Simulation summary

Calculations on Co7Cu in No. 44 with r2SCAN meta-GGA yield a density of states N(E) averaged over approximately EF ± 0.2 eV of 0.636 states/eV per atom, a spin polarization P close to the Fermi level of -58.80 % and a maximum site-projected spin moment of 1.917 μ_B.
With DFT-LDA, we obtain for La2ScTe2S2 in No. 139 a density of states N(E) averaged over approximately EF ± 0.2 eV of 0.496 states/eV per atom.